DFT results

At the PBEsol at r²SCAN's lattice level, an Al–O defect pair (Al(C)–O(C)) in C (space group Fd3̄m) (defect charge -2, C1 point symmetry) shows a d(O–C) at the defect of 1.294 angstrom.
According to r²SCAN+rVV10, an O atom (in C2H6O2Sb; bonded to C and Sb; accepting an H bond from O) of the adsorbed product of the step O-Sb(OEt)2* + H2O → O-Sb(OH)(OEt)* + EtOH (earlier: Sb(OEt)3 binds at O-H and loses OEt as EtOH) on α-cristobalite SiO₂(101) surface with 4.9 single silanol groups per nm² (at a coverage of 0.61/nm²) (remark: the product may have lower forms) has an oxygen–carbon bond length of 1.44 angstrom, an oxygen–antimony bond length of 1.96 angstrom, a H···A hydrogen-bond length (accepted from O) of 1.81 angstrom and a height relative to the topmost heavy atom of the surface before adsorption of 1.4 angstrom.
At the r²SCAN+rVV10 level, an O atom (in C5HF6O2; bonded to C, and to Cu of the surface; one of 2 alike) of reacted hexafluoroacetylacetone (enol) (split into C5HF6O2 (on Cu) and H (on O)) on bare Cu2O(111) (coverage 0.81 per nm²) (remark: another termination may be more stable; the surface is metastable, as it has a lower form; includes a rearrangement of the slab; other products may be lower) shows an oxygen–carbon bond length of 1.26 angstrom, a r(O_ads–Cu_surf) of 1.89 angstrom and a height relative to the topmost heavy atom of the surface before adsorption of 1.1 angstrom.
According to r²SCAN+rVV10, an O atom (in C2H5O; bonded to C, and to Y of the surface; accepting 2 H bonds from O) of reacted EtOH (split into C2H5O (on Y) and H (on O)) on hydroxylated bixbyite Y₂O₃(111) surface with 3.1 bridging OH groups per nm² (at a coverage of 0.52/nm²) (remark: other products may be lower) has an oxygen–carbon bond length of 1.38 angstrom, a r(O_ads–Y_surf) of 2.19 angstrom, a smallest hydrogen–acceptor separation in hydrogen bonds donated to this atom by oxygen of 2.04 angstrom and a height relative to the topmost heavy atom of the surface before adsorption of 0.7 angstrom.
According to r²SCAN+rVV10, an O atom (in a molecule with no bond to the surface; bonded to C; accepting 2 H bonds from O) of intact adsorbed butanal on hydroxylated α-Al₂O₃ (0001) facet with bridge-bonded OH at a surface concentration of 15.3/nm² (at a coverage of 0.73/nm²) has an oxygen–carbon bond length of 1.22 angstrom, a smallest hydrogen–acceptor separation in hydrogen bonds donated to this atom by oxygen of 2.00 angstrom and a height relative to the topmost heavy atom of the surface before adsorption of 2.5 angstrom.
According to r²SCAN+rVV10, an O atom (bonded to C and Al, and to Ge of the surface) of intact adsorbed AlMe2(OiPr) on bare Ge(100), with buckled dimers (p(2×2)) (coverage 0.78 per nm²) has an oxygen–carbon bond length of 1.46 angstrom, an oxygen–aluminum bond length of 1.87 angstrom, a r(O_ads–Ge_surf) of 1.93 angstrom and a height relative to the topmost heavy atom of the surface before adsorption of 1.2 angstrom.
According to r²SCAN+rVV10, an O atom (bonded to C, and to 3 Ta of the surface) of intact adsorbed HCOOH on pristine Ta(110) (at a coverage of 0.81/nm²) has an oxygen–carbon bond length of 1.41 angstrom, a shortest O–Ta bond length to the surface of 2.13 angstrom, a longest O–Ta(surf) bond length of 2.41 angstrom and a height relative to the topmost heavy atom of the surface before adsorption of 1.4 angstrom.
According to r²SCAN+rVV10, an O atom (in C9H21O3Ti; bonded to C and Ti; one of 3 alike) of the adsorbed product of the step Si-H* + Ti(OiPr)4 → Si-Ti(OiPr)3* + iPrOH on Si₀.₅Ge₀.₅(100)-(2×1):H with one H per dimer atom (at a coverage of 0.82/nm²) (remark: one random arrangement of the alloy; the product may have lower forms) has an oxygen–carbon bond length of 1.42 angstrom, an oxygen–titanium bond length of 1.78 angstrom and a height relative to the topmost heavy atom of the surface before adsorption of 2.9 angstrom.